{"compound": "orthorhombic TiSi2 (titanium disilicide)", "space_group": "Cmcm", "system": "interstitial Pt atom", "method": "PBEsol on r2SCAN geometries", "remark": "not checked against measurements", "heat of solution of Pt from bulk platinum [eV]": 1.43}
{"compound": "hexagonal WC (tungsten carbide)", "space_group": "P-6m2", "system": "Ga dopant on a C site, Δμi ≤ 0 and vacancy E_f ≥ 0 as the only bounds on the rich limits, no limits from other compounds", "method": "PBEsol on r2SCAN geometries", "remark": "not checked against measurements", "solution energy of Ga under W-rich conditions, relative to bulk Ga [eV]": 5.32, "solution energy of Ga under C-rich conditions, relative to bulk Ga [eV]": 5.81}
{"compound": "ZrSi2", "space_group": "Cmcm", "system": "K on Zr's site", "method": "optB86b-vdW on r2SCAN geometries", "remark": "not checked against measurements", "solution energy of K relative to bulk K and bulk Zr [eV]": 4.72}
{"compound": "MoSi2", "space_group": "I4/mmm", "system": "Co on Si's site", "method": "RPBE on r2SCAN geometries", "remark": "not checked against measurements; may not be converged with the cell's size", "solution energy of Co relative to bulk Co and bulk Si [eV]": 1.95}
{"compound": "Rh interstitial in a-Al3O3N", "system": "net charge -1, Fermi energy at midgap, cell average over ground-state sites", "method": "PBEsol on r2SCAN geometries", "remark": "not checked against measurements; a learned potential made the glass", "heat of solution relative to bulk Rh [eV]": 3.58, "solution energy relative to a free rhodium atom [eV]": -3.09}
{"compound": "tetragonal Ta4N3", "space_group": "I4/mmm", "system": "Ir dopant on a Ta site, B1-derived structure with ordered vacancies, energetically preferred inequivalent site", "method": "optB86b-vdW on r2SCAN geometries", "remark": "not checked against measurements", "solution energy of Ir relative to bulk Ir and bulk Ta [eV]": 2.80}
{"compound": "cubic ZrC (zirconium carbide)", "space_group": "Fm-3m", "system": "Hf dopant on a Zr site", "method": "RPBE on r2SCAN geometries", "remark": "not checked against measurements", "solution energy of Hf relative to bulk Hf and bulk Zr [eV]": -0.09}
{"compound": "cubic RhAl (rhodium aluminide)", "space_group": "Pm-3m", "system": "Sc dopant on a Rh site", "method": "PBEsol on r2SCAN geometries", "remark": "not checked against measurements; may not be converged with the cell's size", "solution energy of Sc relative to bulk Sc and bulk Rh [eV]": 2.38}
{"compound": "cubic Cu (copper)", "space_group": "Fm-3m", "system": "La substitutional", "method": "optB86b-vdW on r2SCAN geometries", "remark": "not checked against measurements", "heat of solution of La from bulk lanthanum [eV]": 1.77}
{"compound": "Ta4N5", "space_group": "I4/m", "system": "Ca on Ta's site, rich limits set by the pure elements or spontaneous vacancies, ignoring other compounds", "method": "r2SCAN meta-GGA", "remark": "not checked against measurements", "solution energy of Ca under Ta-rich conditions, relative to bulk Ca [eV]": 0.40, "solution energy of Ca under N-rich conditions, relative to bulk Ca [eV]": -1.56}
{"compound": "Au interstitial in a-HfSiO4", "system": "net charge +2, Fermi energy at midgap, cell average over ground-state sites", "method": "DD-PBE0 on r2SCAN geometries", "remark": "not checked against measurements; a learned potential made the glass", "solution energy relative to a free gold atom [eV]": 0.23}
{"compound": "hexagonal TaN (tantalum nitride)", "space_group": "P-6m2", "system": "bound Cl–vacancy pair, with the vacancy on the Ta site,, Cl adjacent to 6 N and 7 Ta, including the cost of creating the Ta vacancy, relative to gas-phase Cl2 and pure tantalum", "method": "RPBE on rescaled r2SCAN geometries", "remark": "not checked against measurements", "solution energy without ZPE correction [eV]": 6.74, "zero-point-corrected dissolution energy (zero-point term from r²SCAN) [eV]": 6.78}
{"compound": "TiSi", "space_group": "Pnma", "system": "Ta on Si's site, rich limits set by the pure elements or spontaneous vacancies, ignoring other compounds", "method": "PBEsol on r2SCAN geometries", "remark": "not checked against measurements", "solution energy of Ta under Ti-rich conditions, relative to bulk Ta [eV]": 1.85, "solution energy of Ta under Si-rich conditions, relative to bulk Ta [eV]": 3.56}
{"compound": "an extra Ir atom in phosphosilicate glass with one P to eight Si", "system": "charge 0, mean over cells' lowest sites", "method": "r2SCAN+rVV10 on r2SCAN geometries", "remark": "not checked against measurements; the glass is a bond-switching model", "heat of solution relative to bulk Ir [eV]": 4.14, "solution energy relative to a free iridium atom [eV]": -3.44}
{"compound": "tetragonal Nb4N3", "space_group": "I4/mmm", "system": "Y dopant on a Nb site, lowest-energy inequivalent site, rich limits bounded by the elemental phases or spontaneous vacancy formation, competing compounds not considered", "method": "PBEsol on r2SCAN geometries", "remark": "not checked against measurements", "solution energy of Y under Nb-rich conditions, relative to bulk Y [eV]": -0.33, "solution energy of Y under N-rich conditions, relative to bulk Y [eV]": -2.36}
{"compound": "additional Sc atom dissolved in a-SiC:H (42% H)", "system": "net charge +3, Fermi energy at midgap, cell average over ground-state sites", "method": "PBEsol on r2SCAN geometries", "remark": "not checked against measurements; the glass is a bond-switching model; charge or spin leaves the guest in some cells; the glass settled further in some cells", "heat of solution relative to bulk Sc [eV]": 3.83, "solution energy relative to a free scandium atom [eV]": -0.70}
{"compound": "cubic RuSi (ruthenium monosilicide)", "space_group": "Pm-3m", "system": "K dopant on a Ru site, Δμi ≤ 0 and vacancy E_f ≥ 0 as the only bounds on the rich limits, no limits from other compounds", "method": "PBEsol on r2SCAN geometries", "remark": "not checked against measurements; may not be converged with the cell's size", "solution energy of K under Ru-rich conditions, relative to bulk K [eV]": 7.02, "solution energy of K under Si-rich conditions, relative to bulk K [eV]": 6.10}
{"compound": "cubic HfC (hafnium carbide)", "space_group": "Fm-3m", "system": "In dopant on a Hf site", "method": "RPBE on r2SCAN geometries", "remark": "not checked against measurements", "solution energy of In relative to bulk In and bulk Hf [eV]": 6.18}
{"compound": "cubic TiN (titanium nitride)", "space_group": "Fm-3m", "system": "Bi dopant on a Ti site, Δμi ≤ 0 and vacancy E_f ≥ 0 as the only bounds on the rich limits, no limits from other compounds", "method": "PBEsol on r2SCAN geometries", "remark": "not checked against measurements", "solution energy of Bi under Ti-rich conditions, relative to bulk Bi [eV]": 8.53, "solution energy of Bi under N-rich conditions, relative to bulk Bi [eV]": 5.99}
{"compound": "TiB2", "space_group": "P6/mmm", "system": "Ir on Ti's site, rich limits set by the pure elements or spontaneous vacancies, ignoring other compounds", "method": "PBEsol on r2SCAN geometries", "remark": "not checked against measurements; may not be converged with the cell's size", "solution energy of Ir under Ti-rich conditions, relative to bulk Ir [eV]": 5.12, "solution energy of Ir under B-rich conditions, relative to bulk Ir [eV]": 1.74}
{"compound": "Co interstitial in a-Ge2As3Se5", "system": "net charge -1, Fermi energy at midgap, cell average over ground-state sites", "method": "r2SCAN+rVV10 on r2SCAN geometries", "remark": "not checked against measurements; a learned potential made the glass; the guest binds to a flaw of the glass in some cells", "heat of solution relative to bulk Co [eV]": 0.28, "solution energy relative to a free cobalt atom [eV]": -4.61}
{"compound": "interstitial Sn in amorphous SiBCN containing 8% H", "system": "net charge +4, Fermi energy at midgap, cell average over ground-state sites", "method": "DD-PBE0 on r2SCAN geometries", "remark": "not checked against measurements; the glass is a bond-switching model; the guest binds to a flaw of the glass in some cells; the glass settled further in some cells", "solution energy relative to a free tin atom [eV]": 1.55}
{"compound": "cubic TaC (tantalum carbide)", "space_group": "Fm-3m", "system": "Os dopant on a Ta site", "method": "PBEsol on r2SCAN geometries", "remark": "not checked against measurements", "solution energy of Os relative to bulk Os and bulk Ta [eV]": 3.94}
{"compound": "extra Co atom in borophosphosilicate glass with 3 B and 2 P per 14 Si", "system": "net charge +2, Fermi energy at midgap, cell average over ground-state sites", "method": "r2SCAN meta-GGA", "remark": "not checked against measurements; the glass is a bond-switching model", "heat of solution relative to bulk Co [eV]": 2.83, "solution energy relative to a free cobalt atom [eV]": -1.79}
{"compound": "orthorhombic Ni2Si (dinickel silicide)", "space_group": "Pnma", "system": "Cd dopant on a Ni site, lowest-energy inequivalent site", "method": "optB86b-vdW on r2SCAN geometries", "remark": "not checked against measurements", "solution energy of Cd relative to bulk Cd and bulk Ni [eV]": 2.57}
{"compound": "hexagonal Ti2AlN", "space_group": "P6_3/mmc", "system": "bound F–vacancy pair, with the vacancy on the N site,, F coordination: 6 Ti, incl. E_f(V_N) vs. elemental N, F source: HF, H2 released", "method": "r2SCAN+rVV10 on rescaled r2SCAN geometries", "remark": "not checked against measurements", "solution energy without ZPE correction [eV]": 4.07, "zero-point-corrected dissolution energy (zero-point term from r²SCAN) [eV]": 4.02}
{"compound": "cubic ScAl", "space_group": "Pm-3m", "system": "Hf dopant on an Al site, Δμi ≤ 0 and vacancy E_f ≥ 0 as the only bounds on the rich limits, no limits from other compounds", "method": "PBEsol on r2SCAN geometries", "remark": "not checked against measurements", "solution energy of Hf under Sc-rich conditions, relative to bulk Hf [eV]": -0.04, "solution energy of Hf under Al-rich conditions, relative to bulk Hf [eV]": 0.90}
{"compound": "cubic NiSi2 (nickel disilicide)", "space_group": "Fm-3m", "system": "Mn dopant on a Ni site", "method": "r2SCAN meta-GGA", "remark": "not checked against measurements", "solution energy of Mn relative to bulk Mn and bulk Ni [eV]": -0.26}
{"compound": "Ir interstitial in a-TiSi2O6", "system": "net charge +3, Fermi energy at midgap, cell average over ground-state sites", "method": "PBEsol on r2SCAN geometries", "remark": "not checked against measurements; a learned potential made the glass; the glass settled further in some cells", "heat of solution relative to bulk Ir [eV]": 4.87, "solution energy relative to a free iridium atom [eV]": -3.50}
{"compound": "interstitial Mg atom in a-SiOₓ (x = 1.75)", "system": "net charge +1, Fermi energy at midgap, cell average over ground-state sites", "method": "r2SCAN+rVV10 on r2SCAN geometries", "remark": "not checked against measurements; the glass is a bond-switching model", "heat of solution relative to bulk Mg [eV]": 1.21, "solution energy relative to a free magnesium atom [eV]": -0.60}
{"compound": "MgAl2O4 in non-crystalline form", "system": "one Ne atom, site of lowest insertion energy in one supercell, nearest atom of the unperturbed glass 2.33 Å from its center, tightest contact Ne–O 2.49 Å", "method": "r2SCAN+rVV10", "remark": "not checked against measurements; a learned potential made the glass", "dissolution energy (referenced to the free gas, negative if favorable) [eV]": 0.47, "vibrational zero-point contribution to the solution energy E_sol [eV]": 0.04}
{"compound": "Ru interstitial in a-ZrSiO4", "system": "defect charge 0, energetically preferred site of each cell, arithmetic mean over cells", "method": "r2SCAN+rVV10 on r2SCAN geometries", "remark": "not checked against measurements; a learned potential made the glass", "heat of solution relative to bulk Ru [eV]": 3.13, "solution energy relative to a free ruthenium atom [eV]": -3.54}